DFT results

gaseous PtF, name: platinum monofluoride; ωB97M-V//ωB97X-D3(BJ) (remark: not checked against measurements; includes a large, rough spin-orbit shift; a ground state's spin is unsure); adiabatic IP 9.87 eV
gaseous TeF6, name: tellurium hexafluoride; ωB97M-V//ωB97X-D3(BJ) (remark: not checked against measurements); adiabatic IP 14.52 eV; EA_v 1.70 eV; anion vertical electron detachment energy (VEDE) 4.24 eV
gaseous PHBr2, name: dibromophosphine; PBE0-D3(BJ)//ωB97X-D3(BJ) (remark: not checked against measurements); adiabatic IP 9.22 eV; EA_v 0.18 eV; adiabatic electron affinity 1.70 eV; anion vertical electron detachment energy (VEDE) 3.75 eV
gaseous RhF2(OH), name: difluoro(hydroxo)rhodium; B2GP-PLYP-D3(BJ)//ωB97X-D3(BJ) (remark: not checked against measurements; a ground state's spin is unsure); adiabatic IP 10.44 eV
gaseous c-C4H2F4, name: 3,3,4,4-tetrafluorocyclobutene; CCSD(T)//ωB97X-D3(BJ) (remark: not checked against measurements); adiabatic ionization energy (rearranged cation) 10.64 eV; anion vertical electron detachment energy (VEDE) 0.70 eV
gaseous FeMe2, name: dimethyliron; B2GP-PLYP-D3(BJ)//ωB97X-D3(BJ) (remark: not checked against measurements; spin-contaminated); adiabatic IP 8.10 eV; EA_v 0.48 eV; adiabatic electron affinity 0.54 eV; anion vertical electron detachment energy (VEDE) 0.49 eV
gaseous Co(NO)(PH3), name: nitrosyl(phosphine)cobalt; ωB97M-V//ωB97X-D3(BJ) (remark: not checked against measurements; spin-contaminated; a ground state's spin is unsure); adiabatic IP 6.35 eV
gaseous ReS3, name: rhenium trisulfide; ωB97M-V//ωB97X-D3(BJ) (remark: not checked against measurements); adiabatic IP 9.24 eV; EA_v 3.32 eV; adiabatic electron affinity 3.50 eV; anion vertical electron detachment energy (VEDE) 3.55 eV